Simulation summary

r²SCAN run on non-crystalline In2O3, O atom (bonded to 3 In; 2.60 Å from the defect) at interstitial H (charge -1; as H on metal; nearest metals In at 1.9 Å, In at 2.0 Å, In at 2.9 Å, In at 3.0 Å and In at 3.2 Å) (remark: not checked against measurements; a learned potential made the glass; usually not the lowest form at this charge; without the cell's charged background, about 0.2 eV higher per unit of positive charge; with the core hole its sign may differ) finished: initial-state oxygen 1s core-electron binding energy minus its mean value in the film without defects = -0.52 eV, initial-state ΔBE(O 1s) vs. the same atom without the defect = -0.04 eV
r²SCAN run on a-In–Ga–Zn–O with cation ratio In:Ga:Zn = 3:1:2, O atom (of a hydroxyl; neighbours Zn at 1.94 Å (which has 4 O), Zn at 2.11 Å (4 O), In at 2.30 Å (6 O); H at 0.975 Å; 0.98 Å from the defect) at interstitial H (charge +1; as a hydroxyl; nearest metals Zn at 2.3 Å, Zn at 2.5 Å, Zn at 2.5 Å, In at 2.6 Å and In at 2.7 Å) (remark: not checked against measurements; a learned potential made the glass; without the cell's charged background, about 0.2 eV higher per unit of positive charge; with the core hole its sign may differ) finished: initial-state oxygen 1s core-electron binding energy minus its mean value in the film without defects = 1.24 eV, initial-state ΔBE(O 1s) vs. the same atom without the defect = 1.16 eV
r²SCAN run on low-density a-InGaZnO4 model with ρ = 5.53 g·cm⁻³, O atom (bonded to 2 In and 2 Zn; 3.05 Å from the defect) at an O vacancy (charge 0; the missing O was bonded to 2 In and 1 Ga; nearest metals In at 1.5 Å, Ga at 1.7 Å, In at 2.5 Å, Zn at 3.2 Å and In at 3.5 Å) (remark: not checked against measurements; a learned potential made the glass; with the core hole its sign may differ) finished: initial-state oxygen 1s core-electron binding energy minus its mean value in the film without defects = -0.39 eV, initial-state ΔBE(O 1s) vs. the same atom without the defect = -0.03 eV
r²SCAN run on amorphous ternary oxide containing gallium and zinc in a mole ratio of 1 to 2, O atom (bonded to 4 Zn; 3.19 Å from the defect) at an O vacancy (charge 0; the missing O was bonded to 4 Zn; nearest metals Zn at 1.5 Å, Zn at 1.5 Å, Zn at 1.8 Å, Ga at 2.9 Å and Zn at 3.0 Å) (remark: not checked against measurements; a learned potential made the glass; with the core hole its sign may differ) finished: initial-state oxygen 1s core-electron binding energy minus its mean value in the film without defects = 0.01 eV, initial-state ΔBE(O 1s) vs. the same atom without the defect = -0.11 eV
r²SCAN run on amorphous In-Zn oxide (In:Zn = 1:3), O atom (bonded to 4 Zn; 3.58 Å from the defect) at interstitial H (charge -1; as H on metal; nearest metals Zn at 1.7 Å, Zn at 1.7 Å, In at 2.6 Å, Zn at 2.8 Å and Zn at 3.0 Å) (remark: not checked against measurements; a learned potential made the glass; usually not the lowest form at this charge; includes a lasting rearrangement of the glass; without the cell's charged background, about 0.2 eV higher per unit of positive charge; with the core hole its sign may differ) finished: initial-state oxygen 1s core-electron binding energy minus its mean value in the film without defects = -0.09 eV, initial-state ΔBE(O 1s) vs. the same atom without the defect = 0.17 eV
r²SCAN run on amorphous ternary oxide containing indium and gallium in a mole ratio of 2 to 1, O atom (bonded to 2 In and 1 Ga; to 2 In and 2 Ga without the defect; 2.52 Å from the defect) at interstitial H (charge -1; as a hydroxyl; nearest metals Ga at 2.3 Å, In at 2.6 Å, Ga at 2.7 Å, In at 3.0 Å and Ga at 3.5 Å) (remark: not checked against measurements; a learned potential made the glass; it may ionize in a larger cell; metals trap two of the electrons, and in HSE06 such forms are almost never as stable as charge +1; includes a lasting rearrangement of the glass; without the cell's charged background, about 0.2 eV higher per unit of positive charge; with the core hole its sign may differ) finished: initial-state oxygen 1s core-electron binding energy minus its mean value in the film without defects = -0.17 eV, initial-state ΔBE(O 1s) vs. the same atom without the defect = -0.23 eV
r²SCAN run on amorphous In-Ga-Zn oxide (In:Ga:Zn = 1:3:2), O atom (bonded to 1 Ga and 2 Zn; 3.78 Å from the defect) at an O vacancy holding one H (charge +1; as H on metal; the missing O was bonded to 2 Ga and 1 Zn; nearest metals Ga at 2.0 Å, Ga at 2.0 Å, Zn at 2.9 Å, Ga at 3.2 Å and Ga at 3.3 Å) (remark: not checked against measurements; a learned potential made the glass; without the cell's charged background, about 0.2 eV higher per unit of positive charge; with the core hole its sign may differ) finished: initial-state oxygen 1s core-electron binding energy minus its mean value in the film without defects = -0.37 eV, initial-state ΔBE(O 1s) vs. the same atom without the defect = -0.14 eV
r²SCAN run on amorphous ternary oxide containing indium and zinc in a mole ratio of 1 to 1, O atom (bonded to 2 In and 2 Zn; 3.74 Å from the defect) at an O vacancy (charge +2; the missing O was bonded to 4 In; nearest metals In at 1.8 Å, In at 2.3 Å, In at 2.7 Å, In at 2.7 Å and In at 3.4 Å) (remark: not checked against measurements; a learned potential made the glass; the structure isn't a minimum in HSE06; includes a lasting rearrangement of the glass; without the cell's charged background, about 0.2 eV higher per unit of positive charge; with the core hole its sign may differ) finished: initial-state oxygen 1s core-electron binding energy minus its mean value in the film without defects = 0.05 eV, initial-state ΔBE(O 1s) vs. the same atom without the defect = -0.04 eV